Relaxed structures from a DFT study of interstitial Mo at the Frank partial of vacancy type in Si (Fd-3m)

They can include metastable forms and reference structures, such as a clean host or a free molecule. Learned potentials proposed many of the starting structures, and made any amorphous part.

The defect in the dipole's cell (MoSi616, charge +2), relaxed in r2SCAN:
617
Lattice="21.269 -20.057 -2.2998 19.0102 20.057 1.6686 0 0 15.3992" pbc="T T T"
Si 34.038 -6.053 -0.575
Si 34.048 -3.657 -0.591
Si 29.54 -3.265 -0.6
Si 36.28 -2.791 -0.605
Si 31.862 -7.056 -0.547
Si 22.998 -13.388 -0.356
Si 23.026 -11.037 -0.364
Si 29.715 -10.598 -0.446
Si 25.252 -10.171 -0.395
Si 25.278 -7.817 -0.399
Si 20.739 -7.302 -0.359
Si 27.464 -6.835 -0.441
Si 20.726 -4.996 -0.359
Si 27.464 -4.474 -0.432
Si 22.929 -4.226 -0.367
Si 18.602 -1.137 -0.379
Si 18.442 -17.278 -0.319
Si 20.715 -16.524 -0.335
Si 20.743 -14.175 -0.332
Si 16.193 -13.319 -0.288
Si 16.202 -10.957 -0.285
Si 18.485 -10.341 -0.324
Si 18.498 -8.022 -0.335
Si 14.021 -6.881 -0.29
Si 14.035 -4.546 -0.332
Si 16.342 -4.171 -0.349
Si 22.759 -1.948 -0.303
Si 11.763 -9.711 -0.184
Si 11.728 -7.321 -0.157
Si 24.884 -1.152 -0.211
Si 24.622 1.101 -0.17
Mo 29.179 1.334 -0.191
Si 7.357 -6.048 -0.078
Si 7.39 -3.632 -0.038
Si 9.66 -2.885 -0.045
Si 2.819 -0.38 0.05
Si 0.57 0.393 0.031
Si 7.311 0.441 0.132
Si 9.547 -0.348 0.242
Si 32.912 -2.876 1.335
Si 13.179 -1.368 1.27
Si 33.001 -0.435 1.253
Si 39.705 -0.38 1.318
Si 30.783 0.34 1.329
Si 37.457 0.394 1.304
Si 30.72 -6.329 1.382
Si 30.731 -3.895 1.354
Si 15.458 -1.139 1.425
Si 32.89 3.663 1.389
Si 32.928 6.081 1.43
Si 26.372 -13.257 1.539
Si 26.398 -10.881 1.526
Si 28.579 -9.884 1.486
Si 28.612 -7.495 1.479
Si 24.136 -7.127 1.535
Si 24.144 -4.793 1.545
Si 26.337 -3.821 1.518
Si 15.428 1.127 1.521
Si 30.603 2.975 1.498
Si 28.549 7.374 1.521
Si 28.519 9.762 1.53
Si 21.864 -17.286 1.587
Si 24.122 -16.489 1.575
Si 17.325 -14.122 1.628
Si 24.144 -14.126 1.565
Si 19.602 -13.42 1.598
Si 19.629 -11.08 1.596
Si 21.884 -10.312 1.566
Si 15.118 -10.089 1.647
Si 21.907 -7.976 1.561
Si 15.111 -7.745 1.63
Si 17.402 -7.24 1.593
Si 17.419 -4.942 1.577
Si 19.639 -4.227 1.569
Si 12.966 -3.655 1.592
Si 19.613 -1.921 1.556
Si 26.25 -1.494 1.639
Si 21.758 -1.149 1.611
Si 17.536 1.95 1.59
Si 23.95 4.201 1.636
Si 26.26 4.564 1.633
Si 26.263 6.906 1.603
Si 21.785 8.044 1.647
Si 21.799 10.362 1.648
Si 24.08 10.985 1.614
Si 24.093 13.346 1.627
Si 12.843 -10.634 1.723
Si 21.682 1.152 1.665
Si 17.358 4.23 1.67
Si 12.773 4.419 1.735
Si 19.558 5.009 1.656
Si 19.547 7.316 1.668
Si 14.991 7.807 1.711
Si 15.024 10.167 1.718
Si 17.25 11.044 1.686
Si 17.28 13.396 1.689
Si 19.535 14.188 1.667
Si 19.563 16.538 1.677
Si 21.836 17.294 1.667
Si 8.412 -6.988 1.831
Si 10.659 -6.365 1.793
Si 10.66 -3.946 1.839
Si 28 0.184 1.815
Si 23.821 1.935 1.789
Si 12.803 6.798 1.753
Si 10.566 10.595 1.772
Si 3.975 -3.549 1.915
Si 6.246 -2.8 1.904
Si 3.996 2.802 1.949
Si 10.691 3.145 1.931
Si 6.231 3.661 1.937
Si 6.241 6.055 1.911
Si 8.419 7.054 1.877
Si 6.196 -0.387 2.032
Si 3.957 0.409 1.986
Si 10.563 0.68 2.222
Si 29.774 -0.772 3.14
Si 12.604 -0.121 3.137
Si 36.283 -2.791 3.244
Si 36.335 -0.397 3.226
Si 34.104 0.404 3.201
Si 31.863 -7.06 3.307
Si 34.039 -6.055 3.274
Si 34.05 -3.66 3.26
Si 29.611 -3.202 3.305
Si 34.035 2.82 3.298
Si 36.305 3.57 3.28
Si 29.716 -10.599 3.405
Si 27.477 -6.803 3.415
Si 27.506 -4.428 3.43
Si 16.454 -1.9 3.37
Si 14.219 1.583 3.441
Si 29.615 4.046 3.41
Si 29.629 6.443 3.429
Si 31.88 7.036 3.367
Si 18.443 -17.277 3.53
Si 20.716 -16.523 3.515
Si 20.745 -14.173 3.518
Si 23 -13.384 3.494
Si 23.03 -11.033 3.487
Si 18.488 -10.337 3.526
Si 25.258 -10.162 3.456
Si 18.505 -8.017 3.514
Si 25.29 -7.804 3.454
Si 20.746 -7.293 3.489
Si 20.74 -4.984 3.488
Si 14.035 -4.545 3.518
Si 16.342 -4.17 3.501
Si 22.944 -4.208 3.474
Si 22.83 -1.922 3.508
Si 18.598 -1.137 3.469
Si 24.962 -1.111 3.545
Si 18.535 1.163 3.52
Si 25.175 7.776 3.534
Si 25.172 10.122 3.529
Si 27.445 10.682 3.473
Si 16.193 -13.318 3.561
Si 16.206 -10.955 3.564
Si 14.022 -6.879 3.559
Si 20.675 1.94 3.578
Si 27.324 3.682 3.562
Si 13.974 3.87 3.635
Si 20.654 4.246 3.574
Si 16.162 4.823 3.605
Si 22.874 4.967 3.568
Si 16.159 7.15 3.627
Si 22.886 7.266 3.567
Si 18.384 7.999 3.599
Si 18.402 10.331 3.605
Si 13.882 10.883 3.649
Si 20.655 11.103 3.578
Si 13.91 13.26 3.645
Si 20.682 13.441 3.586
Si 16.136 14.136 3.618
Si 22.958 14.145 3.56
Si 16.157 16.499 3.617
Si 18.414 17.3 3.606
Si 11.764 -9.708 3.665
Si 11.731 -7.32 3.693
Si 24.932 1.151 3.656
Si 27.232 1.367 3.718
Si 11.666 7.49 3.691
Si 11.704 9.88 3.691
Si 7.357 -6.048 3.773
Si 7.389 -3.632 3.812
Si 9.659 -2.884 3.805
Si 9.56 6.322 3.801
Si 2.821 -0.38 3.9
Si 0.573 0.394 3.882
Si 7.365 2.877 3.866
Si 9.547 3.892 3.851
Si 7.309 0.442 3.983
Si 9.545 -0.348 4.092
Si 30.77 0.363 5.025
Si 13.178 -1.368 5.119
Si 32.993 -0.436 5.099
Si 30.73 -6.346 5.245
Si 30.758 -3.927 5.218
Si 32.923 -2.876 5.187
Si 39.71 -0.38 5.172
Si 37.466 0.396 5.16
Si 32.895 3.661 5.239
Si 28.578 -9.884 5.336
Si 28.615 -7.495 5.33
Si 15.457 -1.139 5.274
Si 30.626 2.919 5.262
Si 32.929 6.081 5.275
Si 21.862 -17.287 5.439
Si 24.12 -16.489 5.426
Si 24.143 -14.126 5.416
Si 19.6 -13.422 5.448
Si 26.371 -13.257 5.389
Si 19.627 -11.083 5.445
Si 26.398 -10.881 5.376
Si 21.881 -10.315 5.416
Si 21.901 -7.982 5.411
Si 17.402 -7.24 5.441
Si 24.127 -7.137 5.385
Si 17.423 -4.94 5.425
Si 24.127 -4.809 5.394
Si 19.644 -4.225 5.414
Si 26.316 -3.858 5.374
Si 12.965 -3.655 5.441
Si 19.64 -1.919 5.387
Si 21.792 -1.15 5.427
Si 15.423 1.127 5.37
Si 17.529 1.951 5.436
Si 28.553 7.38 5.364
Si 28.521 9.761 5.385
Si 17.324 -14.123 5.477
Si 15.115 -10.092 5.496
Si 15.111 -7.747 5.478
Si 26.101 -1.563 5.516
Si 21.735 1.151 5.481
Si 17.358 4.231 5.518
Si 23.951 4.187 5.488
Si 26.25 4.578 5.474
Si 19.558 5.01 5.502
Si 26.267 6.912 5.451
Si 19.545 7.317 5.517
Si 21.783 8.045 5.495
Si 21.799 10.363 5.496
Si 17.25 11.044 5.536
Si 24.08 10.985 5.461
Si 24.093 13.347 5.476
Si 17.28 13.396 5.539
Si 19.535 14.188 5.517
Si 19.563 16.538 5.527
Si 21.836 17.294 5.516
Si 12.84 -10.64 5.571
Si 10.659 -6.365 5.642
Si 23.89 1.911 5.555
Si 12.773 4.42 5.585
Si 12.802 6.799 5.604
Si 14.991 7.807 5.561
Si 15.024 10.167 5.568
Si 10.567 10.593 5.623
Si 8.413 -6.989 5.683
Si 10.66 -3.947 5.688
Si 8.42 7.054 5.728
Si 3.975 -3.548 5.765
Si 6.245 -2.799 5.754
Si 27.725 0.142 5.765
Si 3.955 0.409 5.838
Si 3.995 2.801 5.801
Si 10.692 3.145 5.782
Si 6.23 3.661 5.788
Si 6.241 6.055 5.762
Si 6.195 -0.387 5.884
Si 10.563 0.68 6.071
Si 29.701 -0.671 6.848
Si 12.603 -0.122 6.987
Si 34.099 0.404 7.04
Si 34.041 -6.053 7.127
Si 34.055 -3.657 7.112
Si 29.591 -3.145 7.109
Si 36.286 -2.791 7.097
Si 36.329 -0.397 7.074
Si 34.036 2.82 7.146
Si 36.305 3.57 7.13
Si 31.869 -7.065 7.166
Si 16.467 -1.899 7.212
Si 29.627 3.987 7.221
Si 31.874 7.028 7.213
Si 22.999 -13.384 7.344
Si 23.03 -11.033 7.336
Si 29.715 -10.598 7.256
Si 25.258 -10.16 7.306
Si 25.29 -7.801 7.303
Si 20.739 -7.299 7.339
Si 27.48 -6.799 7.265
Si 20.73 -4.993 7.337
Si 27.512 -4.422 7.274
Si 16.343 -4.169 7.348
Si 22.93 -4.217 7.325
Si 18.615 -1.138 7.303
Si 14.215 1.583 7.29
Si 29.628 6.406 7.257
Si 27.445 10.682 7.324
Si 18.437 -17.278 7.382
Si 20.712 -16.524 7.367
Si 20.743 -14.174 7.368
Si 16.189 -13.322 7.409
Si 16.202 -10.959 7.412
Si 18.484 -10.341 7.375
Si 18.499 -8.022 7.363
Si 14.022 -6.88 7.408
Si 14.036 -4.546 7.367
Si 22.763 -1.936 7.372
Si 24.87 -1.113 7.428
Si 18.55 1.163 7.351
Si 20.694 1.937 7.39
Si 27.32 3.688 7.395
Si 20.651 4.244 7.42
Si 22.866 4.965 7.409
Si 22.887 7.264 7.412
Si 25.174 7.785 7.376
Si 18.384 7.999 7.448
Si 25.171 10.128 7.377
Si 20.655 11.102 7.428
Si 20.682 13.441 7.436
Si 22.957 14.146 7.409
Si 11.763 -9.711 7.512
Si 11.73 -7.322 7.541
Si 24.839 1.152 7.519
Si 13.976 3.87 7.484
Si 16.164 4.822 7.455
Si 16.159 7.15 7.477
Si 11.667 7.49 7.543
Si 11.705 9.881 7.543
Si 18.403 10.331 7.455
Si 13.883 10.883 7.5
Si 13.911 13.26 7.496
Si 16.136 14.135 7.469
Si 16.158 16.499 7.468
Si 18.414 17.3 7.456
Si 7.357 -6.047 7.621
Si 27.117 1.391 7.625
Si 7.389 -3.631 7.662
Si 9.66 -2.884 7.654
Si 0.568 0.394 7.739
Si 7.366 2.877 7.716
Si 9.548 3.892 7.701
Si 9.56 6.323 7.652
Si 2.818 -0.38 7.754
Si 7.311 0.442 7.833
Si 9.547 -0.348 7.942
Si 30.729 0.371 8.812
Si 32.961 -0.429 8.928
Si 30.731 -3.882 9.042
Si 32.911 -2.867 9.029
Si 13.188 -1.369 8.967
Si 39.697 -0.38 9.027
Si 37.444 0.394 9.017
Si 30.72 -6.32 9.084
Si 15.469 -1.139 9.119
Si 30.622 2.908 9.105
Si 32.89 3.656 9.087
Si 32.925 6.076 9.121
Si 26.371 -13.256 9.239
Si 26.398 -10.879 9.226
Si 28.578 -9.88 9.186
Si 28.615 -7.49 9.18
Si 24.123 -7.14 9.233
Si 24.12 -4.813 9.241
Si 26.308 -3.865 9.215
Si 19.61 -1.923 9.247
Si 15.431 1.127 9.212
Si 28.556 7.356 9.202
Si 28.525 9.746 9.229
Si 21.863 -17.286 9.287
Si 24.121 -16.488 9.275
Si 17.318 -14.127 9.326
Si 24.143 -14.125 9.265
Si 19.596 -13.425 9.298
Si 19.624 -11.086 9.295
Si 21.878 -10.318 9.265
Si 15.111 -10.097 9.344
Si 21.897 -7.986 9.26
Si 15.107 -7.751 9.327
Si 17.397 -7.244 9.29
Si 17.416 -4.945 9.274
Si 19.635 -4.229 9.264
Si 12.967 -3.655 9.29
Si 21.752 -1.149 9.293
Si 21.674 1.15 9.331
Si 17.539 1.949 9.272
Si 23.939 4.195 9.335
Si 26.239 4.592 9.301
Si 26.262 6.922 9.292
Si 21.784 8.041 9.341
Si 21.799 10.361 9.346
Si 24.078 10.989 9.309
Si 24.092 13.349 9.325
Si 12.836 -10.645 9.419
Si 26.066 -1.576 9.36
Si 23.808 1.925 9.404
Si 17.36 4.228 9.367
Si 12.775 4.418 9.435
Si 19.559 5.008 9.352
Si 19.546 7.315 9.365
Si 14.992 7.806 9.411
Si 15.025 10.166 9.418
Si 17.251 11.043 9.387
Si 17.281 13.396 9.39
Si 19.535 14.188 9.367
Si 19.562 16.539 9.378
Si 21.835 17.293 9.367
Si 8.414 -6.989 9.529
Si 10.66 -6.365 9.49
Si 10.662 -3.946 9.537
Si 12.804 6.796 9.453
Si 10.569 10.589 9.479
Si 3.975 -3.549 9.616
Si 6.246 -2.799 9.604
Si 27.683 0.131 9.584
Si 3.996 2.802 9.65
Si 10.693 3.144 9.631
Si 6.231 3.662 9.638
Si 6.241 6.055 9.612
Si 8.419 7.055 9.579
Si 6.196 -0.387 9.733
Si 3.958 0.409 9.688
Si 10.569 0.679 9.921
Si 29.673 -0.644 10.664
Si 12.612 -0.12 10.835
Si 36.276 -2.791 10.946
Si 36.289 -0.397 10.931
Si 34.036 0.398 10.899
Si 31.865 -7.064 10.998
Si 34.037 -6.05 10.973
Si 34.043 -3.653 10.957
Si 29.579 -3.127 10.955
Si 34.021 2.814 10.998
Si 36.296 3.565 10.983
Si 29.717 -10.602 11.102
Si 27.478 -6.793 11.114
Si 27.506 -4.413 11.12
Si 16.458 -1.901 11.069
Si 14.23 1.582 11.138
Si 29.615 3.967 11.078
Si 29.628 6.394 11.107
Si 31.871 7.021 11.06
Si 18.438 -17.278 11.23
Si 20.712 -16.524 11.215
Si 20.743 -14.174 11.217
Si 22.999 -13.384 11.193
Si 23.029 -11.032 11.185
Si 18.481 -10.345 11.225
Si 25.257 -10.16 11.155
Si 18.495 -8.025 11.213
Si 25.289 -7.8 11.151
Si 20.735 -7.303 11.189
Si 20.723 -4.996 11.187
Si 14.034 -4.547 11.217
Si 16.341 -4.172 11.199
Si 22.924 -4.221 11.174
Si 22.744 -1.942 11.228
Si 18.604 -1.139 11.168
Si 18.524 1.161 11.207
Si 20.66 1.94 11.246
Si 27.304 3.708 11.216
Si 25.17 7.792 11.219
Si 25.169 10.134 11.225
Si 27.446 10.679 11.165
Si 16.186 -13.327 11.26
Si 16.198 -10.963 11.262
Si 14.021 -6.882 11.257
Si 24.85 -1.114 11.275
Si 24.774 1.15 11.343
Si 13.977 3.868 11.334
Si 20.651 4.246 11.274
Si 16.164 4.82 11.304
Si 22.871 4.966 11.266
Si 16.161 7.148 11.327
Si 22.885 7.266 11.264
Si 18.386 7.997 11.298
Si 18.403 10.33 11.305
Si 20.656 11.101 11.277
Si 13.912 13.261 11.347
Si 20.682 13.44 11.286
Si 16.137 14.136 11.32
Si 22.958 14.145 11.26
Si 16.157 16.5 11.321
Si 18.413 17.3 11.309
Si 11.764 -9.712 11.36
Si 11.729 -7.322 11.39
Si 27.036 1.425 11.374
Si 11.669 7.485 11.392
Si 11.709 9.873 11.392
Si 13.884 10.883 11.35
Si 7.357 -6.049 11.469
Si 7.39 -3.632 11.511
Si 9.66 -2.885 11.504
Si 9.549 3.891 11.55
Si 9.562 6.32 11.501
Si 2.82 -0.38 11.602
Si 0.571 0.394 11.584
Si 7.367 2.876 11.565
Si 7.313 0.441 11.682
Si 9.549 -0.348 11.791
Si 30.652 0.341 12.7
Si 13.182 -1.367 12.818
Si 32.917 -0.437 12.819
Si 30.723 -6.339 12.921
Si 30.732 -3.912 12.871
Si 32.903 -2.878 12.886
Si 39.699 -0.38 12.868
Si 37.448 0.394 12.854
Si 32.89 3.65 12.948
Si 28.579 -9.887 13.031
Si 28.614 -7.5 13.022
Si 15.46 -1.14 12.974
Si 30.611 2.924 12.993
Si 32.918 6.073 12.971
Si 28.552 7.367 13.04
Si 21.863 -17.287 13.136
Si 24.121 -16.489 13.124
Si 24.143 -14.126 13.114
Si 19.599 -13.423 13.147
Si 26.371 -13.258 13.088
Si 19.625 -11.084 13.144
Si 26.397 -10.882 13.074
Si 21.88 -10.316 13.115
Si 21.897 -7.983 13.109
Si 17.397 -7.246 13.141
Si 24.124 -7.136 13.082
Si 17.415 -4.945 13.126
Si 24.118 -4.805 13.092
Si 19.637 -4.231 13.117
Si 26.307 -3.845 13.061
Si 12.966 -3.655 13.14
Si 19.616 -1.923 13.105
Si 15.431 1.127 13.071
Si 17.539 1.949 13.139
Si 26.256 4.61 13.135
Si 26.257 6.94 13.139
Si 28.521 9.757 13.076
Si 17.321 -14.124 13.177
Si 15.111 -10.099 13.196
Si 15.105 -7.752 13.178
Si 26.026 -1.553 13.231
Si 21.763 -1.15 13.16
Si 21.651 1.151 13.181
Si 23.783 1.929 13.246
Si 17.358 4.229 13.219
Si 23.951 4.199 13.195
Si 19.557 5.008 13.203
Si 19.547 7.315 13.218
Si 21.785 8.044 13.194
Si 21.799 10.363 13.196
Si 17.252 11.043 13.237
Si 24.08 10.985 13.163
Si 24.093 13.347 13.177
Si 17.281 13.395 13.24
Si 19.536 14.188 13.217
Si 19.564 16.538 13.228
Si 21.836 17.293 13.217
Si 12.832 -10.641 13.271
Si 10.66 -6.366 13.341
Si 27.608 0.21 13.29
Si 12.775 4.417 13.285
Si 12.804 6.795 13.304
Si 14.992 7.805 13.261
Si 15.025 10.165 13.268
Si 10.568 10.59 13.319
Si 8.412 -6.988 13.379
Si 10.661 -3.946 13.387
Si 8.42 7.052 13.426
Si 3.976 -3.549 13.465
Si 6.247 -2.8 13.453
Si 3.959 0.409 13.536
Si 3.996 2.801 13.499
Si 10.692 3.144 13.481
Si 6.231 3.661 13.487
Si 6.242 6.054 13.46
Si 6.197 -0.387 13.582
Si 10.565 0.679 13.771
Si 29.465 -0.892 14.318
Si 12.606 -0.12 14.687
Si 34.075 0.405 14.736
Si 36.315 -0.397 14.77
Si 36.302 3.568 14.833
Si 16.456 -1.9 14.92
Si 34.03 2.816 14.853
Si 29.674 4.026 14.944
Si 31.878 7.021 14.916
Si 14.222 1.582 14.991
Si 29.615 6.453 14.963
Si 27.445 10.681 15.018
Si 18.541 1.164 15.069
Si 26.818 1.489 15.12
Si 20.684 1.941 15.122
Si 27.319 3.749 15.062
Si 20.649 4.247 15.124
Si 22.867 4.97 15.116
Si 22.886 7.269 15.115
Si 25.176 7.78 15.083
Si 18.385 7.998 15.149
Si 25.17 10.125 15.08
Si 20.656 11.102 15.128
Si 20.682 13.44 15.136
Si 22.958 14.145 15.11
Si 13.976 3.868 15.185
Si 16.163 4.821 15.155
Si 16.16 7.149 15.177
Si 11.667 7.49 15.241
Si 11.705 9.88 15.24
Si 18.403 10.33 15.155
Si 13.882 10.885 15.199
Si 13.909 13.262 15.194
Si 16.135 14.136 15.168
Si 16.155 16.499 15.167
Si 18.412 17.3 15.156
Si 7.366 2.876 15.415
Si 9.548 3.892 15.4
Si 9.561 6.322 15.351
